First-principles data

formula, space group, theory, result
orthorhombic FeAlO3, -, r²SCAN, TMF 844 K; Weiss temperature θW -1010 K; spin-wave bandwidth 103 meV
LiSr2Fe2N3, "C2/c, no. 15", r²SCAN, TMF 1550 K; Weiss temperature θW -1550 K; spin-wave bandwidth 272 meV; maximum magnon velocity v_max 110 km s⁻¹
RaFe2Se4, "I4/m, no. 87", r²SCAN, TMF 1920 K; Weiss temperature θW -2190 K; spin-wave bandwidth 233 meV; maximum magnon velocity v_max 100 km s⁻¹; minimum magnon velocity v_min 27 km s⁻¹
LaYGaSn, "Amm2, no. 38", r²SCAN, TMF 115 K; Weiss temperature θW 104 K; spin-wave bandwidth 223 meV